crystal	space group	system	theory	remark	result
HfZrO₃S	Pmm2, no. 25	-	GGA-PBEsol	doubtful	directionally averaged hole effective mass (harmonic mean) 1.151 m₀
NaAgO	P4̄2m, no. 111	-	GGA-PBE	doubtful	directionally averaged hole effective mass (harmonic mean) 1.092 m₀
La₂GeSiO₇	Cm, no. 8	-	optB88-vdW	doubtful	directionally averaged hole effective mass (harmonic mean) 3.092 m₀
CsRbAgBiCl6	F-43m	-	r²SCAN	-	directionally averaged hole effective mass (harmonic mean) 0.429 m₀
KLaGeO₄	P4/nmm, no. 129	-	r²SCAN	-	directionally averaged hole effective mass (harmonic mean) 1.787 m₀
Zn₂SeTe	P3m1, no. 156	-	GGA-PBE	-	directionally averaged hole effective mass (harmonic mean) 0.204 m₀
monoclinic lithium metaborate	-	uniaxial [001] strain of -1.5%	revPBE+D3	doubtful	directionally averaged hole effective mass (harmonic mean) 2.323 m₀
Ge₄SSe₂Te	Pm, no. 6	+2% equibiaxial strain in (001)	GGA-PBEsol	-	directionally averaged hole effective mass (harmonic mean) 0.468 m₀
BaSc₂SnO₆	R32, no. 155	-	vdW-DF-C09	doubtful	directionally averaged hole effective mass (harmonic mean) 1.833 m₀
Ti₂SiGeO₈	Immm, no. 71	(001) plane strained biaxially by +1.5%, remaining dimensions unchanged	r²SCAN	-	directionally averaged hole effective mass (harmonic mean) 1.679 m₀; average of the two in-plane principal stresses (tension taken as positive) 10.53 GPa
SnGe₅N₈	F4̄3m, no. 216	-	GGA-PBE	-	directionally averaged hole effective mass (harmonic mean) 0.955 m₀
Li4SrSe2I2	P4/mmm	+2% uniaxial strain along [110]	RPBE	-	directionally averaged hole effective mass (harmonic mean) 0.787 m₀; total energy per atom referenced to zero strain 1.285 meV atom⁻¹; σ_uniaxial (tensile > 0) 0.686 GPa
GaAl₂N₃	Cm, no. 8	(010) plane strained biaxially by +1.5%, remaining dimensions unchanged	LDA	-	directionally averaged hole effective mass (harmonic mean) 0.650 m₀
RbKNb₂O₆	P4/mmm, no. 123	[001] axis strained by +1.6%, remaining dimensions unchanged	TPSS	doubtful	directionally averaged hole effective mass (harmonic mean) 1.461 m₀
In₂Ga₂SSe₃	P3m1, no. 156	-2% equibiaxial strain in (0001)	vdW-DF	-	directionally averaged hole effective mass (harmonic mean) 0.345 m₀
La₂PbGeO₆	I4/m, no. 87	-	GGA-PBE	-	directionally averaged hole effective mass (harmonic mean) 0.994 m₀